When Pd8Ta (No. 139) is calculated with EAM (force field), the bulk modulus is 169 GPa.
We ran PET-OMat-S (machine-learned potential) on LaSnZr2 (No. 63) and found that its bulk modulus is 61 GPa.
We ran PET-MAD-S 1.6 (machine-learned potential) on Fr2HgLi2Se4Zn (No. 21) and found that its bulk modulus is 25 GPa.
When Ni3W (No. 139) is calculated with DFT (PBEsol), the bulk modulus is 277 GPa.
When BaLa2Ni2O8Sr (No. 38) is calculated with PET-OMAD-S (machine-learned potential), the bulk modulus is 132 GPa.
When HgLaPd2Rh2 (No. 44) is calculated with MACE-MPA-0 (machine-learned potential), the bulk modulus is 111 GPa.
We ran PET-OMat-S (machine-learned potential) on Au2NiSb6 (No. 162) and found that its bulk modulus is 73 GPa.
We ran SevenNet-0 (machine-learned potential) on Mg4Mo3N8W (No. 44) and found that its bulk modulus is 288 GPa.
We ran DFT (PBEsol) on NbNi2Pt6 (No. 12) and found that its bulk modulus is 268 GPa.
We ran MACE-MPA-0 (machine-learned potential) on CuMg2Sc (No. 99) and found that its bulk modulus is 48 GPa.
When Cu2Mg2Sn2Sr (No. 166) is calculated with DFT (PBEsol), the bulk modulus is 44 GPa.
We ran r2SCAN meta-GGA on K4Ag2Au2SeS3 (Imm2) and found that its bulk modulus is 34 GPa.